Computed values

Formula, Symmetry, Functional, Remark, Result
Li2PbGeS4, "I-42m, No. 121", "AMSET without the carriers' screening of phonons (r2SCAN's bands fitted to HSE06's, with spin-orbit coupling)", -, "Fröhlich scattering fraction for electrons in the impurity-free crystal at 600 K 99 %; best-to-worst-axis S²σ ratio at 600 K from AMSET, at the electron concentration that maximizes the best-axis S²σ 1.3; AMSET power factor at 600 K and optimal electron doping along the most favourable axis 4.5 μW/(cm K²); AMSET n-type conductivity at 600 K for n = 10¹⁹ cm⁻³ 16 S/cm; electron drift mobility μ computed using AMSET at a carrier density of 10¹⁹ cm⁻³ and 600 K 10 cm²/Vs"
CsSn6Te8, "Immm, No. 71", r2SCAN+rVV10, -, mass density 6.10 g/cm^3; decomposition energy ΔEd (compound minus competing phases) 1 meV/atom; cohesive energy 3.16 eV per atom; electronic DOS g(EF) 0.45 per eV per atom
Pt3Se2(10-10), "R32, No. 155", r2SCAN meta-GGA, perhaps lowered by a distortion, surface energy γ 0.55 J/m^2
MgZn4Te5, I-4, r2SCAN meta-GGA, -, orientationally averaged coefficient of linear thermal expansion αL at 300 K from fully quasiharmonic r²SCAN calculations 8.8 10⁻⁶/K; fraction of the positive contribution to thermal expansion canceled by modes with negative Grüneisen parameters at 300 K (r2SCAN) 17 %
MgCuZn, "Imma, No. 74", r2SCAN meta-GGA, -, modulus of rigidity (G) 60 GPa; Young's modulus of elasticity 148 GPa
Sc3Sb2Se, "Immm, No. 71", r2SCAN meta-GGA, -, twice the first moment of the Eliashberg function α²F(ω) in r2SCAN 98 meV²; logarithmic average phonon frequency ω_log 18.2 meV
sulvanite-type copper niobium sulfide, -, HSEsol, -, calculated energy gap 2.64 eV
Y2N, "R-3m, No. 166", anisotropic Eliashberg theory in r2SCAN, -, "superconducting transition temperature from anisotropic Eliashberg theory in r2SCAN, including any correction for spin-orbit coupling 1.5 K"